Compound  Space group  System  Functional  Remark  Result
4H-CSi  -  Ti_Si–C_i complex, 4H polytype, charge +1, spin 1/2, on the quasi-cubic site of Si, about Cs symmetry, nucleus: C with 3 Si at 1.84 to 1.86 Å and 1 Ti at 2.02 Å, 2.89 Å from the atom with the most spin  r2SCAN on HSE06 geometries  this charge is never the stable one  net spin on the atom (in its Voronoi cell) 0.054 electrons
zinc blende GeSi  -  Ga_Si–H_i complex, an ordered alloy, charge -1, spin 1/2, about Cs symmetry, nucleus: Si with 1 H at 1.58 Å and 3 Ge at 2.37 Å, with the most spin  HSE06 hybrid DFT  this charge is never the stable one; probably depends on the cell's size  net spin on the atom (in its Voronoi cell) 0.135 electrons; net s spin on the atom (in its PAW sphere) 0.009 electrons; net p spin on the atom (in its PAW sphere) 0.055 electrons
m-HfO2  -  Lu_Hf–Ti_Hf complex, charge 0, spin 1/2, about C1 symmetry, nucleus: Ti with 7 O at 1.82 to 2.24 Å, part of the defect, 2.08 Å from the atom with the most spin  DD-PBE0 on HSE06 geometries  -  net spin on the atom (in its Voronoi cell) -0.034 electrons
diamond cubic Si  -  Au_Si–Fe_i complex, charge -1, spin 2, about Cs symmetry, nucleus: Si with 3 Si at 2.33 to 2.34 Å, 1 Au at 2.41 Å and 1 Fe at 2.88 Å, 2.88 Å from the atom with the most spin  r2SCAN on HSE06 geometries  the ground state is unsure  net spin on the atom (in its Voronoi cell) 0.059 electrons
HfO4Zr  No. 7  Al_Zr–W_Hf complex, polar orthorhombic phase, Hf and Zr in alternate (001) planes, charge +2, spin 1/2, about C1 symmetry, nucleus: Hf with 7 O at 2.00 to 2.31 Å, 2.28 Å from the atom with the most spin  PBEsol on HSE06 geometries  -  net spin on the atom (in its Voronoi cell) -0.005 electrons
wurtzite GaN  No. 186  Mn_Ga–P_N complex, charge +2, spin 1, about C3v symmetry, nucleus: Mn with 3 N at 1.80 Å and 1 P at 2.16 Å, part of the defect and with the most spin  HSE06 hybrid DFT  -  net spin on the atom (in its Voronoi cell) 2.360 electrons; net s spin on the atom (in its PAW sphere) 0.020 electrons; net p spin on the atom (in its PAW sphere) -0.008 electrons; net d spin on the atom (in its PAW sphere) 2.309 electrons
rutile O2Sn  -  Ga_Sn–In_Sn complex, charge -1, spin 1/2, about Cs symmetry, nucleus: Sn with 6 O at 2.06 to 2.08 Å, 4.79 Å from the atom with the most spin, mean of 2 alike  r2SCAN on HSE06 geometries  -  net spin on the atom (in its Voronoi cell) 0.000 electrons
sapphire (Al2O3)  -  Ga_Al–Ga_Al complex, charge +1, spin 1/2, about C1 symmetry, nucleus: Al with 6 O at 1.85 to 1.97 Å, 3.31 Å from the atom with the most spin  DD-PBE0 on HSE06 geometries  -  net spin on the atom (in its Voronoi cell) -0.001 electrons
β-Ga2O3  No. 12  Ti_Ga–Zn_Ga complex, charge +1, spin 1/2, on the Ga site with 4 O at a mean 1.84 Å and the Ga site with 6 O at a mean 2.00 Å, about C1 symmetry, nucleus: Ti with 6 O at 1.81 to 2.14 Å, part of the defect, 4.65 Å from the atom with the most spin  DD-PBE0 on HSE06 geometries  -  net spin on the atom (in its Voronoi cell) 0.000 electrons
cubic C  No. 227  Co_C, charge -1, spin 1, about C3v symmetry, nucleus: Co with 4 C at 1.76 Å, part of the defect and with the most spin  DD-PBE0 on HSE06 geometries  -  net spin on the atom (in its Voronoi cell) 1.207 electrons
β-N4Si3  -  Hf_Si–O_i complex, charge -1, spin 1/2, about C1 symmetry, nucleus: Si with 4 N at 1.70 to 1.74 Å, 2.98 Å from the atom with the most spin  PBEsol on HSE06 geometries  this charge is never the stable one  net spin on the atom (in its Voronoi cell) 0.011 electrons
Ge-I  -  Ru_Ge, at the measured lattice, charge -1, spin 1/2, about C3v symmetry, nucleus: Ge with 4 Ge at 2.45 Å, 4.08 Å from the atom with the most spin, mean of 3 alike  r2SCAN on HSE06 geometries  sensitive to the k-mesh  net spin on the atom (in its Voronoi cell) 0.034 electrons
monoclinic ZrO2  P21/c  Ir on Zr's site, charge -2, spin 1/2, about C1 symmetry, nucleus: Zr with 7 O at 2.05 to 2.34 Å, 3.63 Å from the atom with the most spin  PBEsol on HSE06 geometries  this charge is never the stable one  net spin on the atom (in its Voronoi cell) 0.009 electrons
alpha-quartz SiO2  P3221  S on O's site next to a vacancy of O, charge -1, spin 1/2, about C1 symmetry, nucleus: Si with 3 O at 1.66 to 1.68 Å and 1 Si at 2.37 Å, 2.37 Å from the atom with the most spin  HSE06 hybrid DFT  a lower, rearranged state exists  net spin on the atom (in its Voronoi cell) 0.320 electrons; net s spin on the atom (in its PAW sphere) 0.053 electrons; net p spin on the atom (in its PAW sphere) 0.064 electrons; net d spin on the atom (in its PAW sphere) 0.018 electrons
wurtzite AlN  No. 186  Li_Al–Ti_Al complex, charge +1, spin 1, about C1 symmetry, nucleus: Al with 4 N at 1.86 to 1.89 Å, 1.89 Å from the atom with the most spin  r2SCAN on HSE06 geometries  the ground state is unsure  net spin on the atom (in its Voronoi cell) -0.004 electrons
zinc-blende GaAs  F-43m  B on Ga's site next to a vacancy of Ga, charge -2, spin 1/2, about Cs symmetry, nucleus: Ga with 4 As at 2.45 to 2.49 Å, 5.76 Å from the atom with the most spin  PBEsol on HSE06 geometries  -  net spin on the atom (in its Voronoi cell) 0.015 electrons